Calculated properties

Crystal & Space group & Case & Functional & Remark & Result \\
\hline
amorphous indium gallium oxide with an atomic In:Ga ratio of 2:1 & - & O atom (neighbours Ga at 1.84 Å (which has 4 O), In at 2.14 Å (6 O), In at 2.15 Å (5 O)), no defects, quench #3, broadening = 1 eV, energy calibrated to expt. ZnO peak & LAK with a full core hole on r2SCAN geometries & not checked against measurements; a learned potential made the glass & O K-edge absorption cross section at the 1st of 2 peaks 1.27 Mb; O K-edge XAS intensity at the top of peak 2 of 2 (as a cross section) 0.89 Mb \\
2×1-reconstructed Si(100) slab with both atoms of every dimer singly Cl-terminated & - & surface Cl atom (bonded to Al of the adsorbate; 0.9 Å above the adsorbate-free surface's top heavy atom) beside reacted Al(NMe2)3 (turned into C6H18AlClN3 (with Cl from the slab, on Si)), adsorbed at an areal density of 0.85/nm² & PBEsol ΔSCF on r2SCAN+rVV10 geometries & its lab check passed, but had no case like this; other products may be lower & BE(Cl 2p3/2) relative to E_vac of the surface prior to adsorption (single-line experimental calibration) 203.61 eV \\
the reaction CH3CH2OH* → CH2CH2OH* + H* on Mo(110) precovered with 4.5 N(CH3)2 per nm² & - & 1.12 nm² cell & harmonic transition-state theory on r2SCAN+rVV10//rev-vdW-DF2 & the same calculation in rev-vdW-DF2 missed its lab check on clean surfaces' barriers; the layer rearranges into a higher form than its reference, and a lower one may exist & log₁₀ of the forward rate constant kf (s⁻¹) at 200 °C 3.3; log₁₀ of the forward rate constant kf (s⁻¹) at 300 °C 4.9; log₁₀ of the forward rate constant kf (s⁻¹) at 400 °C 6.0; log₁₀(k_−1/s⁻¹), reverse step, per site with θ = 1 for each reacting adsorbate, T = 300 °C 2.2; log10 of the reactive sticking probability at 300 °C, assuming no blocking by the layer -8.0 \\
I/ZrN(100) with 9.5 I atoms nm⁻² adsorbed on the originally clean surface & - & cell area 0.84 nm² & r2SCAN+rVV10 & from a provisional projection & mean ICOHP of the intact Zr–N back bonds before modification, for surface Zr bonded to 1 I of the added atoms -3.69 eV; final-state average ICOHP of the unbroken back bonds to N of surface Zr atoms having 1 added I neighbours -3.63 eV \\
Si–Ge bond oxidation in SiH(GeH3)2-GeH3 (SiGe model cluster) by aqueous ClO⁻ & - & 3 extra explicit H2O, [etchant] = 1 M, multistep oxidation pathway & ωB97M-V/SMD//B3LYP-D4 & this method missed its lab check & electronic energy of the reactant complex relative to the isolated reactants -28.7 kJ/mol; Eel(TS1, Si-O formation) − Eel(separated reactants) -19.9 kJ/mol; electronic energy of the intermediate adduct with respect to the isolated reactants -21.4 kJ/mol; electronic energy of the second transition state relative to the separated reactants (Ge-O forms, Si-Ge breaks and O-Cl breaks) 0.2 kJ/mol; electronic energy of the product complex relative to the isolated reactants -435.3 kJ/mol \\
amorphous gallium zinc oxide with an atomic Ga:Zn ratio of 5:1 & - & Ga atom (bonded to 4 O; 2.84 Å from the defect) at an O vacancy (charge +2; the missing O was bonded to 3 Ga and 1 Zn; nearest metals Ga at 1.9 Å, Ga at 2.3 Å, Zn at 2.5 Å, Ga at 2.8 Å and Ga at 3.0 Å) & HSE06 on r2SCAN geometries & such values missed their lab check; a learned potential made the glass; includes a lasting rearrangement of the glass & ⁷¹Ga quadrupolar coupling constant C_Q 15.5 MHz \\
third intermediate in the aqueous oxidation of the Si-H bond of SiH2(NH2)-H (a cluster model of hydrogen-rich nitride or polysilazane) by HO2⁻ & - & 3 further explicit waters, etchant at 1 mol/L, multistep oxidation; at this point: adduct & ωB97M-V/SMD//B3LYP-D4 & - & Si–H(leaving group) Wiberg bond index 0.75; charge of the central Si in Knizia's intrinsic atomic orbital scheme 1.04 e; IAO partial charge of the leaving hydrogen atom -0.28 e \\
NiF2(110) & - & reaction NiH* + F* → Ni vacancy + NiHF(g) at a top Ni atom (originally bonded to 5 F), 1.20 nm² cell & r2SCAN+rVV10 & not checked against measurements; a structure isn't fully relaxed & desorption energy (E_des) of the etch product 5.51 eV \\
silanol-terminated α-quartz SiO2(0001) slab (geminal SiOH: 9.7 nm⁻²) & - & Cl atom (bonded to Ga; one of 3 alike) of intact adsorbed GaCl3, adsorbed at an areal density of 0.70/nm² & HSE06 ΔSCF on r2SCAN+rVV10 geometries & its lab check passed, but had no case like this & BE(Cl 2p3/2) relative to E_vac of the surface prior to adsorption (single-line experimental calibration) 204.72 eV \\
hexagonal TiB2 & No. 191 & beryllium-on-titanium substitution (Be_Ti) & optB86b-vdW on r2SCAN geometries & not checked against measurements; may not be converged with the cell's size & dissolution energy of Be with elemental bulk Be and Ti as reference states 4.28 eV \\
the reaction COOH* → CO* + OH* on Al-terminated D023-ZrAl3(110) & - & - & harmonic transition-state theory on rev-vdW-DF2 & this method missed its lab check on barriers & log₁₀ of the forward rate constant kf (s⁻¹) at 200 °C 4.7; log₁₀ of the forward rate constant kf (s⁻¹) at 300 °C 6.2; log₁₀ of the forward rate constant kf (s⁻¹) at 400 °C 7.2; log₁₀(k_−1/s⁻¹), reverse step, per site with θ = 1 for each reacting adsorbate, T = 300 °C -2.4 \\
tetragonal CuAl2 & No. 140 & unsupported 1.12-nm-thick nanosheet with (101) faces, made, conduction along [1-1-1] at 300 K, slab of 18 atomic layers cleaved to leave Al 0.34 Å above the underlying Cu plane on each face, ordered array of 4.3 N adatoms per nm² on the upper face & RPBE on rescaled r2SCAN geometries & not checked against measurements; partly reconstructed from the ideal cut & ballistic electrical conductance per unit transverse length 6.36 G₀/nm; conductance per unit cross-section in the ballistic limit 0.430 ×10¹⁵ S/m²; ballistic conductance per unit area relative to bulk 0.443; σ/σ_bulk in the constant relaxation time approximation with τ = τ_bulk 0.256 \\
dissociation of adsorbed Si3H8 into adsorbed SiH3SiH2 and SiH3 on the Si-terminated NbSi2(10-12) surface precovered with 13.7 silicon atoms per nm² & - & A = 1.53 nm² & RPBE//rev-vdW-DF2 & the layer has a lower arrangement that the search missed; it binds differently on the clean surface; the clean surface's value is doubtful & transition-state destabilization relative to the clean surface, both energies referenced to the gas (positive = less stable) 1.60 eV \\
hydroxyl-terminated monoclinic HfO2(-111) with 2.3 terminal and 2.3 bridged OH per nm² & - & band of the Hf-O stretch of OH bonded to Hf (one mode per cell) at the reacting site before the step O-H* + MoOCl4 → O-MoOCl3* + HCl, simulation cell of 1.3 nm² & r2SCAN+rVV10 & such values missed their lab check in r2SCAN+rVV10; other bonds also changed, which the equation doesn't show; less sure, as it couples to atoms that were held & harmonic frequency ω 540 cm^-1 \\
aqueous-phase hydrolysis of the Si-O linkage by water in the SiF3-OSi(OH)3 cluster representing SiO2 & - & with 1 more explicit water, in pure H2O, adduct-forming associative path & r2SCAN-D4/SMD//B3LYP-D4 & this method missed its lab check; the vibrations don't confirm a saddle & largest free energy barrier at 25 °C measured from the reactants or any preceding minimum 41.3 kJ/mol; log10(k_Eyring/s⁻¹) per bond at 25 °C in pure water 5.6 \\
reduced-density amorphous InGaZnO4 (ρ = 5.53 g cm⁻³) & - & O atom (bonded to 1 Ga and 2 Zn; 3.21 Å from the defect) (the lower in coupling of 2 such) at two interstitial H from a split H2 (charge 0; as one H on metal and a hydroxyl; the metals nearest to either H are Zn at 1.7 Å, Zn at 1.7 Å, Zn at 2.3 Å, Ga at 2.4 Å and Ga at 2.6 Å) & HSE06 on r2SCAN geometries & such values missed their lab check; a learned potential made the glass & ¹⁷O QCC (C_Q) 3.68 MHz \\
amorphous phase of In-Ga-Zn-O with 5:1:3 cation stoichiometry & - & Zn atom (bonded to 4 O; 3.37 Å from the defect) at interstitial H (charge -1; as H on metal; nearest metals In at 1.8 Å, In at 1.9 Å, Zn at 2.7 Å, Zn at 3.4 Å and In at 3.4 Å) & HSE06 on r2SCAN geometries & such values missed their lab check; a learned potential made the glass; usually not the lowest form at this charge; includes a lasting rearrangement of the glass & ⁶⁷Zn quadrupole coupling C_Q (eQV_zz/h) -23.1 MHz \\
amorphous phase of In-Ga-Zn-O with 2:1:2 cation stoichiometry & - & O atom (bonded to 2 In and 1 Ga; to 2 In, 1 Ga and 1 Zn without the defect; 3.37 Å from the defect) at interstitial H (charge -1; as H on metal; nearest metals In at 1.8 Å, In at 2.2 Å, Ga at 2.7 Å, Zn at 2.8 Å and Ga at 2.9 Å) & LAK on r2SCAN geometries & such values missed their lab check; a learned potential made the glass; usually not the lowest form at this charge & ¹⁷O QCC (C_Q) 2.38 MHz \\
tetragonal WSi2 & No. 139 & solute Fe atoms, chemical-potential range limited by precipitation of the pure elements or by vacancies forming spontaneously, without other compounds as competing phases & PBEsol on r2SCAN geometries & not checked against measurements; may not be converged with the cell's size; this route is in doubt & equilibrium Ea for interstitial diffusion from the ground-state site, W-rich 5.22 eV; equilibrium Ea for interstitial diffusion from the ground-state site, Si-rich 6.56 eV \\
Σ27 (115)[1-10] symmetric tilt GB in fcc Cu containing Ni & - & 1.0 at/nm² of solute & RPBE & the same calculation in r2SCAN missed its lab check; may depend on the cell's size; the solute's site lies off the boundary plane & segregation energy at the most stable site, relative to the most stable site in bulk Cu (negative = bound) -0.03 eV \\
gaseous Ti(NH2)2 & - & name: diamidotitanium & G0W0@ωB97X-D3(BJ)//ωB97X-D3(BJ) & not checked against measurements & binding energy of the occupied level numbered 1 from the HOMO, degenerate sets counted once 6.4 eV; binding energy of the occupied level numbered 2 from the HOMO, degenerate sets counted once 7.4 eV; binding energy of the occupied level numbered 3 from the HOMO, degenerate sets counted once 9.1 eV; binding energy of the occupied level numbered 4 from the HOMO, degenerate sets counted once 9.4 eV; binding energy of the occupied level numbered 5 from the HOMO, degenerate sets counted once 12.0 eV; binding energy of the occupied level numbered 6 from the HOMO, degenerate sets counted once 12.8 eV \\
Ge(100)-(2×1), with one F on each dimer atom & - & etch step F2(g) → F (on a further Ge and a further Ge) + F (on the site's neighbour Ge), with the surface's Ge-Ge parted (the first reaction of F2 near the Ge-Ge back bond of (*Ge)2(*GeF)GeF), 1.28 nm² cell & r2SCAN+rVV10 & so low a frequency is only rough & TS imaginary frequency (lower bound) 122 cm^-1 \\
cubic Ni3Si & No. 221 & silver-on-silicon substitution (Ag_Si), chemical-potential range limited by precipitation of the pure elements or by vacancies forming spontaneously, without other compounds as competing phases & optB86b-vdW on r2SCAN geometries & not checked against measurements & Ag impurity formation energy in the Ni-rich limit, referenced to bulk Ag 1.44 eV; Ag impurity formation energy in the Si-rich limit, referenced to bulk Ag 3.24 eV \\
amorphous LaAlO3 & - & reaction Al-O + CH3OH → Al-OCH3 + H-O of one molecule with one Al-O bond, lowest found in a search over such bonds & rev-vdW-DF2 on r2SCAN+rVV10 geometries & the same calculation in r2SCAN+rVV10 missed its lab check on reaction energies; a learned potential made the glass; the search is unsure in glasses with a metal; the attacked bond doesn't fully break & reaction energy ΔE referenced to the isolated molecule and the bare glass, negative if favorable -0.32 eV \\